compound; symmetry; system; method; reciprocal of the direction-averaged inverse hole effective mass [mₑ]
monoclinic Cu4ClI3; Cm; at 2 GPa; GLLB-SC; 0.498